Simulation summary

Formula	Case	Method	Remark	Result
monolayer of MoS2, then modified (S replaced by O: 8.6 per nm²)	recoil ejection of Mo from the surface, kick along the outward normal to the Mo atom, which has 3 Mo-S and 3 Mo-O bonds to the surface and lies 1.63 Å below the highest atom, 1.40 nm² cell at 0 K	r2SCAN molecular dynamics	not checked against measurements; it probably has to squeeze past another atom	threshold recoil energy at which the Mo leaves as MoO 15.5 eV
MoSi2(110) surface step SiBr2I(a) → SiBrI(a) + Br(a) (tetragonal phase, Mo/Si-terminated)	-	rev-vdW-DF2	this method missed its lab check	reaction barrier measured from the adsorbed reactant 0.07 eV
SnS monolayer (SnS structure type)	at +4% biaxial strain, in a form that is relaxed from a start with the two planes slid opposite ways, and the metals close together between the chalcogens, on the polar form's lattice	r2SCAN+rVV10	not checked against measurements	total energy with respect to the polar structure 278.34 meV per 4-atom cell
the reaction MoO2(acac)2* + O* → MoO2(CH3C(O)CHC(CH2)O)(acac)* + OH* on Mo(111)	acac: acetylacetonate	harmonic transition-state theory on RPBE//rev-vdW-DF2	-	log10 of the site-normalized forward rate constant in s⁻¹ at unit coverages, 200 °C 5.6; log10 of the site-normalized forward rate constant in s⁻¹ at unit coverages, 300 °C 6.9; log10 of the site-normalized forward rate constant in s⁻¹ at unit coverages, 400 °C 7.8; log10 of the reverse rate constant in s⁻¹ at 300 °C, per site at unit coverages 6.2
pristine (001) facet of m-HfO2	surface O atom (bonded to 2 Hf; level with the adsorbate-free surface's top heavy atom) beside reacted Ta(NMe2)5 (split into C8H24N4Ta (on Hf and O) and C2H6N (on Hf)), coverage 0.95 per nm²	r2SCAN on r2SCAN+rVV10 geometries	the surface is metastable, as it has a lower form; includes a rearrangement of the slab; other products may be lower	Bader effective charge of oxygen in the ground state -1.24 e; net Bader charge of the core-ionized oxygen atom, core-hole charge included -0.75 e
a-In–Ga–Zn–O with cation ratio In:Ga:Zn = 1:1:4	Zn atom (neighbours O at 1.87, 1.88 and 1.88 Å; nearest metal Zn at 2.99 Å; 2.47 Å from the defect) at an O vacancy (charge +2; the missing O was bonded to 4 Zn; nearest metals Zn at 1.9 Å, Zn at 2.0 Å, Zn at 2.2 Å, Zn at 2.5 Å and Zn at 3.4 Å)	LAK ΔSCF on r2SCAN geometries	not checked against measurements; a learned potential made the glass; includes a lasting rearrangement of the glass; without the cell's charged background, about 0.2 eV higher per unit of positive charge	Zn 2p core-level shift (CLS) from the mean Zn binding energy in the pristine film 0.76 eV
sixfold-coordinated site on GaF3(01-12)	reaction Ga* + 3 F* + 3 Sn(acac)2(g) → Ga vacancy + Ga(acac)3(g) + 3 SnF(acac)(g) at a top Ga atom (originally bonded to 6 F), 2.01 nm² cell	HSE06-D3(BJ)//r2SCAN+rVV10	r2SCAN+rVV10 missed its lab check on which materials etch	overall reaction energy per removed atom 2.26 eV
system of one C atom and an unsupported 1H-MoS2 monolayer with one vacant S site in its upper face	where it lands from above	HSE06-D3(BJ) on r2SCAN+rVV10 geometries	-	computed E_gap(Γ) for a sheet supercell of 80 atoms 1.57 eV
rearranged form of bare β-Si3N4(0001)	one impact of a neutral 25 eV Ne atom, incident along the normal, on a line that passes 1.78 Å from N 0.8 Å below the top and 0.46 Å from Si 1.9 Å below the top, slab at 0 K	r2SCAN molecular dynamics	not checked against measurements; one trajectory, not a mean	number of substrate bonds left broken 0.00
the gas-phase protolysis MoH3Cl + H2 → MoH4 + HCl	-	ωB97M-V//ωB97X-D3(BJ)	this method missed its lab check on transition metals' reaction enthalpies	H(products) − H(reactants) at 298 K 144.7 kJ/mol; Δ_rG(100 °C, 1 bar) 142.0 kJ/mol; Δ_rG(200 °C, 1 bar) 141.6 kJ/mol; Δ_rG(300 °C, 1 bar) 141.4 kJ/mol; Δ_rG(400 °C, 1 bar) 141.3 kJ/mol
amorphous SiO2 with a monoclinic HfO2(001) overlayer	O atom (bonded to 2 Si at 1.70 to 1.71 Å and 1 Hf at 2.43 Å; 1.6 Å from the defect's centre; 0.5 Å into the amorphous SiO2 from the interface) at an O vacancy (charge +2; 0.6 Å into the amorphous SiO2 from the interface) in a stack	r2SCAN ΔSCF on HSE06 geometries	atoms' shifts narrowly missed their lab check; one small model of the interface; atoms move off their sites; includes this model's interface dipole	O 1s binding energy shift with respect to the average peak position within the monoclinic HfO2 without the defect 3.21 eV
amorphous oxide of In and Zn in the atomic ratio 5:1	In atom (bonded to 6 O at 2.18 to 2.29 Å), defect-free, quenched sample 4	r2SCAN with semicore states	such values missed their lab check, which had only other elements; a learned potential made the glass	indium-115 quadrupolar coupling C_Q -109 MHz